[r2SCAN] Hf₂SnS₃Se₃, 2D slab, biaxially strained in plane by +3%: hole conductivity effective mass (directional harmonic mean) = 0.288 mₑ, energy relative to the unstrained structure = 18.90 meV/atom, mean in-plane 2D stress (positive = tensile) = 2.432 N/m
[PBE] monoclinic HfO2 [P21/c], +1.8% shear strain between [001] and [010]: hole conductivity effective mass (directional harmonic mean) = 2.442 mₑ, energy relative to the unstrained structure = 1.075 meV/atom, shearing stress (τ) = 1.637 GPa